Computed values

monoclinic MnCr<sub>2</sub> (No. 12), +1.5% biaxial strain in the (010) plane; r²SCAN; lattice constant a 8.968 Å; lattice constant b 2.774 Å; lattice constant c 5.701 Å; density 7.851 g/cm³; mean distance to the nearest neighbour 2.423 Å; shortest distance from Cr to its first shell of neighbours 2.420 Å
trigonal Al<sub>10</sub>WTi (No. 149), +1.5% biaxial strain in the (0001) plane; rVV10 (remark: doubtful); largest spin moment on one atom 0.000 μB
tetragonal TaLuN<sub>2</sub>O (No. 99), at 10 GPa; WC; calculated smallest direct gap 1.226 eV
tetragonal Ni<sub>3</sub>RuV<sub>2</sub> (No. 123); LDA; calculated band gap 0.00 eV